Simulation summary

HSEsol predicts that the (11-20) face of Ru2IrCo intermetallic (space group P-6m2) (5.3 Å thick layer) has a net magnetic moment μ of 1.2 Bohr magnetons per atom.
DFT-r2SCAN predicts that holmium cobalt silicide (HoCo2Si2) (space group I4/mmm) has a net magnetic moment μ of 0.8 Bohr magnetons per atom.
r²SCAN+rVV10 predicts that FeAuZn intermetallic (space group P4/nmm) has a net magnetic moment μ of 0.9 Bohr magnetons per atom.
DFT-r2SCAN gives the (100) face of yttrium iron germanide (YFe2Ge2) (space group I4/mmm) (7.9 Å thick layer) a net magnetic moment μ of 0.9 Bohr magnetons per atom.
DFT-HSE06 predicts that Pt2PdNi3 intermetallic (space group P3m1) has a net magnetic moment μ of 0.7 Bohr magnetons per atom.
DFT-PBEsol predicts that the (001) face of hafnium vanadium oxide (HfVO4) (space group P21/c) (9.7 Å thick layer) has a net magnetic moment μ of 0.2 Bohr magnetons per atom.
DFT-r2SCAN predicts that the (001) face of hafnium vanadium carbide (Hf2V2C3) (space group C2/m) (10.0 Å thick layer) has a net magnetic moment μ of 0.2 Bohr magnetons per atom.
rev-vdW-DF2 predicts that the (10-10) face of iron diboride (FeB2) (space group P63/mmc) (9.6 Å thick layer) has a net magnetic moment μ of 0.1 Bohr magnetons per atom.
DFT-PBEsol predicts that Cr2Pd2AgAu3 (space group Fmmm) has a net magnetic moment μ of 1.0 Bohr magnetons per atom.
DFT-HSE06 gives lanthanum titanium germanide (LaTiGe) (space group P4/nmm) (remark: doubtful) a net magnetic moment μ of 0.2 Bohr magnetons per atom.
DFT-PBEsol predicts that the (110) surface of Ti5CrRh4 (space group P4/mmm) (6.3 Å film) has a net magnetic moment μ of 0.2 Bohr magnetons per atom.
PBEsol+SOC predicts that lithium iridium fluoride (LiIrF6) (space group R-3) has a net magnetic moment μ of 0.1 Bohr magnetons per atom.
DFT-HSE06 predicts that SrCoTeO5 (space group C2/c) has a net magnetic moment μ of 0.4 Bohr magnetons per atom.
HSE12 predicts that Ti8Co7Ir intermetallic (space group I4/mmm) has a net magnetic moment μ of 0.5 Bohr magnetons per atom.
rev-vdW-DF2 predicts that a two-dimensional structure of CrClBr2 (space group C2/m) (2 ML) has a net magnetic moment μ of 0.8 Bohr magnetons per atom.
HSE03 predicts that the (100) face of TaMnPt2 intermetallic (space group I4/mmm) (3.9 Å thick layer) has a net magnetic moment μ of 1.1 Bohr magnetons per atom.
DFT-r2SCAN gives VCo2Sn3 (space group Cmmm) a net magnetic moment μ of 0.8 Bohr magnetons per atom.
PBEsol+SOC predicts that Pr2Pt2In intermetallic (space group P4/mbm) has a net magnetic moment μ of 0.8 Bohr magnetons per atom.
optB86b-vdW+SOC gives the (100) face of NpAsTe (space group P4/nmm) (8.1 Å thick layer) a net magnetic moment μ of 1.1 Bohr magnetons per atom.
r²SCAN+SOC gives Fe2Ga2S5 (space group P63/mmc) (remark: not the ground state) a net magnetic moment μ of 0.9 Bohr magnetons per atom.
DFT-r2SCAN predicts that a (10-11)-oriented film of Fe4Ni intermetallic (~8 Å thick ({733} of the parent cubic lattice), outermost Fe replaced by Cu) has a net magnetic moment μ of 2.1 Bohr magnetons per atom.
DFT-HSE06 predicts that the (100) face of strontium palladium manganese germanide (SrPdMnGe2) (space group I-4m2) (6.4 Å thick layer) has a net magnetic moment μ of 0.8 Bohr magnetons per atom.
DFT-PBEsol gives the (10-10) face of MnFe intermetallic (space group P-3m1) (4.2 Å thick layer) (remark: doubtful) a net magnetic moment μ of 0.4 Bohr magnetons per atom.
AM05 predicts that manganese copper telluride (MnCu3Te4) (space group P-43m) has a net magnetic moment μ of 0.3 Bohr magnetons per atom.
DFT-PBEsol predicts that the (100) face of tetragonal chromium monoboride (space group I41/amd) (7.2 Å thick layer) has a net magnetic moment μ of 0.3 Bohr magnetons per atom.
DFT (LDA) gives zirconium vanadium telluride (Zr2VTe6) (space group C2/m) a net magnetic moment μ of 0.2 Bohr magnetons per atom.
DFT-r2SCAN predicts that the (110) face of MnCo5Ga4 intermetallic (space group P4/mmm) (6.0 Å thick layer) (remark: doubtful: the cell isn't fully relaxed) has a net magnetic moment μ of 0.8 Bohr magnetons per atom.
DFT-PBEsol gives the (101) face of sodium iron phosphide (NaFeP) (space group P4/nmm) (9.8 Å thick layer) a net magnetic moment μ of 0.1 Bohr magnetons per atom.
DFT-HSE06 predicts that the (110) face of CoPt2Pd intermetallic (space group P4/mmm) (7.6 Å thick layer) (remark: doubtful: the run may have ended in a false, metastable or unconverged electronic or spin state) has a net magnetic moment μ of 0.8 Bohr magnetons per atom.
DFT-HSE06 predicts that Fe3RuZn12 intermetallic (space group Amm2) (remark: not the ground state) has a net magnetic moment μ of 0.4 Bohr magnetons per atom.
DFT-HSE06 gives a (010)-oriented film of cobalt nickel arsenide (Co2Ni3As2) (thickness t ≈ 11 Å (ordered-cell indices), Fe substitution at the outermost Co sites) a net magnetic moment μ of 0.8 Bohr magnetons per atom.
DFT-HSE06 predicts that titanium chromium aluminum nitride (Ti4CrAlN2) (space group P-6m2) has a net magnetic moment μ of 0.4 Bohr magnetons per atom.